Calculated properties

r2SCAN ΔSCF predicts that a complex of a silicon dopant on an indium site and a vacant indium site (Si_In–Va_In) in indium(III) phosphide (InP) (charge -2, atom: P with 1 Si at 2.23 Å and 2 In at 2.58 Å, 2.2 Å from the defect) (remark: such values missed their lab check, which had only other elements; one k-point can split like atoms by about 0.3 eV) has a binding-energy shift of the P 2p photoemission peak from its position in the defect-free material of -0.58 eV, a P 2p BE shift due to initial-state effects, relative to the perfect lattice of -0.66 eV and a ΔE_B(P 2p) due to final-state effects (vs. the pristine host) of 0.08 eV.